First-principles data

According to PBEsol ΔSCF on r2SCAN geometries, a W atom (bonded to 2 O at 2.18 to 2.45 Å and 8 W at 2.72 to 3.19 Å; in the electrode's outer plane) in a stack of W(110)/a-Al2O3/W(110) (remark: atoms' shifts narrowly missed their lab check; one small model of the interface; the stack has a lower, rebuilt form) has a core-level W 4f7/2 binding energy (from the Fermi level, calibrated to one measured line) of 31.37 eV, a core-level W 4f binding-energy shift (relative to the mean line inside the electrode) of 0.22 eV, an initial-state part of the W 4f shift (relative to the mean line inside the electrode) of 0.36 eV and a final-state (screening) part of the W 4f shift (relative to the mean line inside the electrode) of -0.14 eV. According to PBEsol ΔSCF on r2SCAN+rVV10 geometries, a surface W atom (bonded to 10 W, and to Ga of the adsorbate; level with the adsorbate-free surface's top heavy atom) beside intact adsorbed GaMe3 on clean (110) surface of tungsten (surface coverage 0.88 nm⁻²) (remark: its lab check passed, but had no case like this; at best metastable, as a reacted form is lower) has a core-level W 4f7/2 binding energy (from the Fermi level, calibrated to one measured line) of 31.11 eV and a core-level W 4f7/2 binding-energy shift (relative to the substrate's own line) of -0.28 eV. At the r2SCAN ΔSCF on r2SCAN+rVV10 geometries level, a W atom (bonded to 6 Cl, and to Rh of the surface) of intact adsorbed WCl6 on clean (111) surface of rhodium (surface coverage 1.01 nm⁻²) (remark: its lab check passed, but had no case like this; its calibration, in a metal, may not carry over; at best metastable, as a reacted form is lower; less sure for a transition metal in a compound) shows a core-level W 4f7/2 binding energy (from the Fermi level, calibrated to one measured line) of 32.47 eV.